gaseous SiMe2F(NHSiMe3), name: fluorodimethyl(trimethylsilylamino)silane; binary-encounter-Bethe (BEB) theory on Hartree-Fock orbitals with an ωB97M-V threshold (remark: this method missed its lab check); peak total electron-impact ionization cross section: 22.8 Å²
reaction of CH<sub>3</sub>C(O)OOH with Si(OH)<sub>3</sub>(SiH<sub>2</sub>CH<sub>3</sub>) in water to give CH<sub>3</sub>COOH and Si(OH)<sub>3</sub>(OSiH<sub>2</sub>CH<sub>3</sub>), undissociated molecules at 1 mol/L in pure water, no explicit solvent; ωB97M-V/SMD//B3LYP-D4 (remark: checked against only a few measurements); Gibbs energy of reaction at 25 °C: -563.1 kJ/mol; electronic energy of reaction: -571.7 kJ/mol
V_O near the a-SiO<sub>2</sub>/1L-MoS<sub>2</sub> interface, 5.1 Å into the amorphous SiO2 from interface 1, at a site bonded to 2 Si; TASK (remark: one site in one model; one charge is only metastable; the same calculation in HSE06 missed its lab check); transition level above valence band of monolayer MoS2 (+1/0): -0.86 eV
adsorbate-free GaAs(111)A in its (2×2) phase, reaction AsH2C(CH3)3(g) → AsHC(CH3)3* + H* (dissociative adsorption; AsHC(CH3)3 goes to the Ga atom and H to the As atom) at two bonded surface atoms (bare Ga and bare As), 1.66 nm² cell; r2SCAN+rVV10; Bader charge of the reacting Ga atom at the transition state: 0.68 e; Bader charge of the reacting H atom at the transition state: 0.00 e
initially bare Mo(110), then modified (added N: 3.6 per nm²), recoil ejection of MoN from the surface, kick along the outward normal to the group MoN as a whole with ligands that it shared with its neighbours, which has 10 Mo-Mo and 2 N-Mo bonds to the surface and whose Mo lies 1.08 Å below the highest atom, 0.84 nm² cell at 0 K; DFT-r2SCAN (remark: this method missed its lab check on differences between elements' cohesive energies); frozen-atom removal energy (to take neutral MoN far away with every atom frozen): 10.87 eV
HfZrO<sub>4</sub> (hafnium zirconate) [Pc], tantalum–yttrium defect pair (Ta<sub>Hf</sub>–Y<sub>Hf</sub>), polar orthorhombic phase, Hf and Zr in alternate (001) planes, charge 0; DFT-r2SCAN; Bader charge of O (one atom 3.2 Å from the defect's centre): -1.30 e; Bader charge of O (one atom 3.7 Å from the defect's centre): -1.30 e; Bader charge of O (one atom 3.8 Å from the defect's centre): -1.33 e; Bader charge of O (mean over 2 atoms 3.9 Å from the defect's centre): -1.34 e; Bader charge of O (one atom 4.0 Å from the defect's centre): -1.35 e
amorphous 1:4:1 indium-gallium-zinc oxide, Ga atom (bonded to 4 O; 3.77 Å from the defect) at interstitial H (charge -1; as a hydroxyl; nearest metals Zn at 2.4 Å, Ga at 2.4 Å, Ga at 2.4 Å, Ga at 2.5 Å and Ga at 2.7 Å); DFT-r2SCAN (remark: such values missed their lab check; a learned potential made the glass; metals trap two of the electrons, and in HSE06 such forms are almost never as stable as charge +1; includes a lasting rearrangement of the glass); quadrupole coupling C_Q of ⁷¹Ga: -10.8 MHz; field-gradient asymmetry η: 0.42
Si(111) with each topmost Si atom capped by a single H, band of the scissor of CH2 bonded to C and N (mixed with the antisymmetric deformation of CH3 bonded to C; 2 modes per cell) at the reacting site after the step Si-H* + Hf(NEtMe)4 → Si-Hf(NEtMe)3* + HNEtMe, 1.2 nm² cell; r2SCAN+rVV10 (remark: not checked against measurements; the product may have lower forms); infrared intensity (per cell, field normal to the surface): 1.1 km/mol
hydroxylated α-Al2O3(0001), with 15.3 bridging OH per nm², reaction O-H* + Mn(iPr-amd)2 → O-Mn(iPr-amd)* + HiPr-amd (first ligand exchange; iPr-amd = N,N'-diisopropylacetamidinato), 1.37 nm² cell; transition-state theory on ωB97M-V//r2SCAN+rVV10 (remark: r2SCAN+rVV10 missed its lab check on barriers; crowded by its periodic images; the products lie above the transition state); log10 of the rate constant of crossing the barrier in s⁻¹ (from the adsorbed state, 100 °C): 9.4; log10 of the rate constant of crossing the barrier in s⁻¹ (from the adsorbed state, 200 °C): 10.2; log10 of the rate constant of crossing the barrier in s⁻¹ (from the adsorbed state, 300 °C): 10.6; log10 of the rate constant of crossing the barrier in s⁻¹ (from the adsorbed state, 400 °C): 11.0
monolayer WSe2, etch step Cl2(g) → Cl (held as an anion, near the surface but with no covalent bond to it) + Cl (on 1 Se) (Cl2 breaking its Cl-Cl bond), 1.51 nm² cell; HSE06-D3(BJ)//r2SCAN+rVV10 (remark: its k-points omit Γ, so the gap may be too wide); calculated gap of the thin slab with its surface states (before the step): 2.17 eV; highest occupied level of the slab (before the step, relative to vacuum): -5.55 eV; lowest unoccupied level of the slab (before the step, relative to vacuum): -3.38 eV; calculated gap of the thin slab with its surface states (at the transition state): 0.71 eV; calculated gap of the thin slab with its surface states (with the products adsorbed): 0.80 eV
interstitial O near the interface of SiO2 on the polar faces of 4H-SiC, 3.1 Å into the amorphous SiO2 from interface 1, the Si face, (0001), of 4H-SiC against SiO2, bonded to 1 O + 1 Si at charge 0, bonded to 2 Si at charge -2; DFT-HSE06 (remark: one site in one model; this method missed its lab check); effective correlation energy U (charge -1): -0.48 eV
aqueous reaction of H<sub>3</sub>PO<sub>4</sub> plus H<sub>3</sub>O⁺ with B(OH)<sub>2</sub>-OSi(OH)<sub>3</sub> (a cluster representing borosilicate glass) that breaks the B-O bond, 3 further explicit waters, etchant at 1 mol/L, its parts already together, associative path; PBE0-D3(BJ)/SMD//B3LYP-D4 (remark: this method missed its lab check); Gibbs energy of the reactant complex relative to the separated reactants (25 °C): 15.2 kJ/mol; Gibbs energy of the first transition state relative to the separated reactants (B-O forms, 25 °C): 51.3 kJ/mol; Gibbs energy of the first intermediate relative to the separated reactants (adduct, 25 °C): 35.5 kJ/mol; Gibbs energy of the second intermediate relative to the separated reactants (adduct, 25 °C): 58.5 kJ/mol; Gibbs energy of the product complex relative to the separated reactants (25 °C): 38.9 kJ/mol